Calculations on the aqueous species Sb(OH)(H<sub>2</sub>O)<sub>4</sub>²⁺ (distorted square-based pyramidal, singlet spin state) with ωB97M-V/SMD//B3LYP-D4 with no outer waters yield an intrinsic atomic orbital (IAO) charge of the Sb atom of 1.75 e, a hydroxide ligand IAO charge of -0.48 e, a mean IAO partial charge on the H₂O ligands of 0.18 e and an intrinsic atomic orbital (IAO) charge of the most positive hydrogen of 0.445 e.

With ωB97M-V/SMD//B3LYP-D4 with no outer waters, we obtain for [SbF<sub>3</sub>(OH)<sub>3</sub>]⁻ dissolved in water (octahedral structure, 2S + 1 = 1) an intrinsic atomic orbital (IAO) charge of the Sb atom of 2.52 e, an IAO atomic charge averaged over the F ligands of -0.65 e, a mean IAO partial charge on the OH ligands of -0.52 e and an intrinsic atomic orbital (IAO) charge of the most positive hydrogen of 0.407 e.

With ωB97M-V/SMD//B3LYP-D4 with no outer waters, we obtain for aqueous [SbOF(OH)4]²⁻ (octahedral, singlet) an intrinsic atomic orbital (IAO) charge of the Sb atom of 2.36 e, an IAO charge q(F) of the ligand atom of -0.71 e, a mean IAO partial charge on the OH ligands of -0.59 e, an IAO atomic charge of the oxido ligand of -1.27 e and an intrinsic atomic orbital (IAO) charge of the most positive hydrogen of 0.388 e.

With ωB97M-V/SMD//B3LYP-D4 with no outer waters, we obtain for [SbF<sub>6</sub>]⁻ dissolved in water (octahedral structure, 2S + 1 = 1) an intrinsic atomic orbital (IAO) charge of the Sb atom of 2.69 e and an IAO atomic charge averaged over the F ligands of -0.62 e.

With ωB97M-V/SMD//B3LYP-D4 with no outer waters, we obtain for [Sb(NH<sub>2</sub>OH)(OH)<sub>3</sub>] (solvent: water) (seesaw, singlet, ligand bound by 1 amine N, protonated at O on N; ligand, in any protonation state: hydroxylamine) an intrinsic atomic orbital (IAO) charge of the Sb atom of 1.58 e, a NH<sub>2</sub>OH ligand charge (IAO) of 0.07 e, a mean IAO partial charge on the OH ligands of -0.55 e and an intrinsic atomic orbital (IAO) charge of the most positive hydrogen of 0.392 e.

Calculations on aqueous [Sb(HPO4)(OH)2(H2O)]⁻ (seesaw, singlet, ligand bound by 1 phosphoryl O, protonated at phosphoryl O; ligand, in any protonation state: phosphate) with ωB97M-V/SMD//B3LYP-D4 with no outer waters yield an intrinsic atomic orbital (IAO) charge of the Sb atom of 1.62 e, a HPO<sub>4</sub> ligand charge (IAO) of -1.63 e, a q<sub>IAO</sub>(H2O ligand) of 0.09 e, a mean IAO partial charge on the OH ligands of -0.54 e and an intrinsic atomic orbital (IAO) charge of the most positive hydrogen of 0.424 e.